Computed values

Crystal, Symmetry, System, Method, Result
Ca₃Cu₂O₅, "Immm, #71", at T = 300 K, DFT-r2SCAN, a-axis lattice thermal conductivity 7.4 W m-1 K-1; κph ∥ b 9.3 W m-1 K-1; κ_lat (c axis) 6.6 W m-1 K-1
SrCr₂F₆, "C2/m, #12", at T = 300 K, r²SCAN+U, κL 1.7 W m-1 K-1; lattice thermal conductivity without isotope scattering 1.7 W m-1 K-1; κL at 100 nm grain size 1.5 W m-1 K-1; phonon thermal diffusivity Dph 0.71 mm²/s; CV 2.36 MJ/(m³ K); specific-heat-weighted anharmonic phonon linewidth in percent of frequency 6.4
K₃Ca₂UTe₆, "C2/m, #12", at T = 300 K, r²SCAN+rVV10, a-axis lattice thermal conductivity 2.3 W m-1 K-1; κph ∥ b 1.9 W m-1 K-1; κ_lat (c axis) 1.6 W m-1 K-1
Sr₆Te₃Se₂S, "C2/m, #12", at T = 300 K, r²SCAN+rVV10, a-axis lattice thermal conductivity 5.7 W m-1 K-1; κph ∥ b 5.4 W m-1 K-1; κ_lat (c axis) 5.2 W m-1 K-1
MgHgO₂, "C2/c, #15", at T = 300 K, DFT-r2SCAN, a-axis lattice thermal conductivity 15 W m-1 K-1; κph ∥ b 10 W m-1 K-1; κ_lat (c axis) 13 W m-1 K-1
Sr4CrTaO8, Cmmm, at 600 K, r²SCAN+U, κL 2.3 W m-1 K-1; lattice thermal conductivity without isotope scattering 2.3 W m-1 K-1; κL at 100 nm grain size 2.0 W m-1 K-1; phonon thermal diffusivity Dph 0.81 mm²/s; CV 2.81 MJ/(m³ K); specific-heat-weighted anharmonic phonon linewidth in percent of frequency 6.9
Ba2WN3, P-1, at 300 K, DFT-r2SCAN, κL 2.7 W m-1 K-1; lattice thermal conductivity without isotope scattering 2.7 W m-1 K-1; κL at 100 nm grain size 2.0 W m-1 K-1; phonon thermal diffusivity Dph 1.5 mm²/s; CV 1.73 MJ/(m³ K); specific-heat-weighted anharmonic phonon linewidth in percent of frequency 2.3
HgZnSe₂, "Pmn2₁, #31", at T = 300 K, r²SCAN+rVV10, κL 1.0 W m-1 K-1; lattice thermal conductivity without isotope scattering 1.0 W m-1 K-1; κL at 100 nm grain size 0.87 W m-1 K-1; phonon thermal diffusivity Dph 0.64 mm²/s; CV 1.56 MJ/(m³ K); specific-heat-weighted anharmonic phonon linewidth in percent of frequency 5.7
scheelite-type NaIO4, I41/a, at 300 K, DFT-r2SCAN, κL 1.2 W m-1 K-1; lattice thermal conductivity without isotope scattering 1.2 W m-1 K-1; κL at 100 nm grain size 1.1 W m-1 K-1; phonon thermal diffusivity Dph 0.53 mm²/s; CV 2.31 MJ/(m³ K); specific-heat-weighted anharmonic phonon linewidth in percent of frequency 5.1
WSeS, "P6̄m2, #187", at T = 300 K, r²SCAN+rVV10, a-axis lattice thermal conductivity 110 W m-1 K-1; κph ∥ b 110 W m-1 K-1; κ_lat (c axis) 1.3 W m-1 K-1
Ba₂SiTe₂S₂, "P2₁/m, #11", at T = 600 K, r²SCAN+rVV10, a-axis lattice thermal conductivity 0.63 W m-1 K-1; κph ∥ b 0.96 W m-1 K-1; κ_lat (c axis) 0.67 W m-1 K-1
CdO, "F4̄3m, #216", at T = 300 K, DFT-r2SCAN, κL 16 W m-1 K-1; lattice thermal conductivity without isotope scattering 16 W m-1 K-1; κL at 100 nm grain size 10 W m-1 K-1; phonon thermal diffusivity Dph 7.3 mm²/s; CV 2.17 MJ/(m³ K); specific-heat-weighted anharmonic phonon linewidth in percent of frequency 1.2
IrSbS, "Pca2₁, #29", at T = 300 K, DFT-r2SCAN, a-axis lattice thermal conductivity 22 W m-1 K-1; κph ∥ b 19 W m-1 K-1; κ_lat (c axis) 22 W m-1 K-1
BiAlTeO6, P312, at 600 K, DFT-r2SCAN, κL 3.4 W m-1 K-1; lattice thermal conductivity without isotope scattering 3.4 W m-1 K-1; κL at 100 nm grain size 2.8 W m-1 K-1; phonon thermal diffusivity Dph 1.1 mm²/s; CV 3.04 MJ/(m³ K); specific-heat-weighted anharmonic phonon linewidth in percent of frequency 2.7
Na₃VO₃S, "R3c, #161", at T = 300 K, DFT-r2SCAN, a-axis lattice thermal conductivity 1.1 W m-1 K-1; κph ∥ b 1.1 W m-1 K-1; κ_lat (c axis) 1.4 W m-1 K-1
PtVO₄, "I4₁md, #109", at T = 300 K, DFT-r2SCAN, κL 23 W m-1 K-1; lattice thermal conductivity without isotope scattering 23 W m-1 K-1; κL at 100 nm grain size 11 W m-1 K-1; phonon thermal diffusivity Dph 8.0 mm²/s; CV 2.86 MJ/(m³ K); specific-heat-weighted anharmonic phonon linewidth in percent of frequency 1.1